Formula & Symmetry & System & Theory & Remark & Substitution energy E_sub [eV] \\
\hline
Au14InZn & P4/mmm, tetragonal & substitutional silver on the gold site (Ag_Au) (site 2 of 5), 1 in 28 & OFR2 & doubtful: it includes the strain energy of another functional's geometry & -0.21 \\
3R-AgInO2 & - & substitutional scandium on the indium site (Sc_In), 1 in 7 & r2SCAN & - & -4.82 \\
RbSn2Br5 & Fmmm & K substituting for Rb, 1 in 4 & HSE06 & - & 0.13 \\
MgTiPdIn & P4mm & Cd substituting for In, 1 in 8 & optPBE-vdW & - & 0.03 \\
Al2Cu3Ni3 & R3m, rhombohedral & substitutional platinum on the copper site (Pt_Cu) (next to 4 Al, 1 Cu and 3 Ni), 1 in 12 & LDA & doubtful: it includes the strain energy of another functional's geometry & -0.81 \\
Pt2Al & Pnma & Cd substituting for Al, 1 in 8 & r2SCAN & - & 2.24 \\
MoP & P3m1, trigonal & substitutional yttrium on the molybdenum site (Y_Mo), 1 in 18 & r2SCAN & - & 0.39 \\
Ge8Si3Sn3 & P1, triclinic & substitutional indium on the silicon site (In_Si) (next to 4 Ge), 1 in 6 & r2SCAN+SOC & doubtful: it includes the strain energy of another functional's geometry & 0.07 \\
Hf2N6Nb3Ta & P3m1, trigonal & substitutional lead on the hafnium site (Pb_Hf) (site 1 of 2), 1 in 8 & BEEF-vdW & doubtful: it includes the strain energy of another functional's geometry & 7.15 \\
Ag2CsHfRbSe4 & P2, monoclinic & substitutional tantalum on the hafnium site (Ta_Hf), 1 in 4 & HSE06 & doubtful: it includes the strain energy of another functional's geometry & 2.70 \\
BaCa & R-3m, rhombohedral & substitutional yttrium on the calcium site (Y_Ca), 1 in 16 & PBEsol & - & 0.69 \\
Ag3In4Sn & P3m1, trigonal & substitutional gallium on the indium site (Ga_In) (next to 3 Ag and 9 In), 1 in 16 & HSE06 & doubtful: it includes the strain energy of another functional's geometry & 0.14 \\
BaNi2Cu3 & Cmcm & Pd substituting for Ni, 1 in 8 & SCAN+rVV10 & doubtful: it includes the strain energy of another functional's geometry & -0.59 \\
Pd5Se2 & P-1, triclinic & substitutional phosphorus on the selenium site (P_Se), 1 in 8 & HSE06 & doubtful: it includes the strain energy of another functional's geometry & -1.09 \\
C2Mg & P42/mnm, tetragonal & substitutional titanium on the magnesium site (Ti_Mg), 1 in 16 & PET-OMat-S (machine-learned potential) & - & 0.28 \\
GaO8Pt3 & R-3m, rhombohedral & substitutional germanium on the gallium site (Ge_Ga), 1 in 4 & r2SCAN+D3(BJ) & - & -0.82 \\
S5SeSr6 & C2/m, monoclinic & substitutional barium on the strontium site (Ba_Sr) (site 1 of 2), 1 in 24 & HSE06 & - & 0.16 \\
InP & - & substitutional ruthenium on the indium site (Ru_In), 1 in 16 & r2SCAN & - & 1.84 \\
1T-S2Ti & - & substitutional rhodium on the titanium site (Rh_Ti), 1 in 9 & r2SCAN+D3(BJ) & - & 3.49 \\
Ag2BeSnTe4 & I-42m, tetragonal & substitutional lead on the silver site (Pb_Ag), 1 in 8 & HSE06 & doubtful: it includes the strain energy of another functional's geometry & 0.80 \\
Ba2LaTaO6 & R-3 & Au substituting for Ta, 1 in 4 & rSCAN & doubtful: it includes the strain energy of another functional's geometry & 11.23 \\
Co4IrRu2Ti & C2/m, monoclinic & substitutional rhodium on the cobalt site (Rh_Co) (site 1 of 3), 1 in 16 & HSE06 & doubtful: it includes the strain energy of another functional's geometry & -1.21 \\
chalcopyrite As2GeMg & - & substitutional silicon on the germanium site (Si_Ge), 1 in 8 & r2SCAN & - & -0.23 \\
AsGa6N3P2 & Pm, monoclinic & substitutional zinc on the gallium site (Zn_Ga) (site 4 of 6), 1 in 12 & LDA & doubtful: it includes the strain energy of another functional's geometry & 0.42 \\
Al3AuPt2Zr3 & P31m, trigonal & substitutional iron on the platinum site (Fe_Pt), 1 in 6 & r2SCAN+rVV10 & - & 2.68 \\
Al6CuTi7 & P2/m, monoclinic & substitutional molybdenum on the titanium site (Mo_Ti) (site 2 of 4), 1 in 14 & HSE06 & doubtful: it includes the strain energy of another functional's geometry & 0.30 \\
AsSbSnSr2 & P-1, triclinic & substitutional silicon on the arsenic site (Si_As), 1 in 6 & r2SCAN & - & 2.56 \\
V2Ru3 & I4/mmm & Zr substituting for V, 1 in 10 & PET-OMat-S (machine-learned potential) & - & 0.15 \\
C8MoSi7 & I-4m2, tetragonal & substitutional antimony on the silicon site (Sb_Si) (site 1 of 2), 1 in 14 & PBEsol & - & 3.48 \\
HfRhScZn & P4mm, tetragonal & substitutional lithium on the zinc site (Li_Zn), 1 in 8 & PET-OMat-S (machine-learned potential) & - & 0.89 \\
Ga3In4P7 & R3m, rhombohedral & substitutional germanium on the phosphorus site (Ge_P) (site 7 of 7), 1 in 21 & PBEsol & doubtful: it relaxed to a cell whose proportions differ from the given one's by over 8% & 1.37 \\
tetragonal zircon BiVO4 & I41/amd & S substituting for O, 1 in 24 & PBEsol & - & 3.18 \\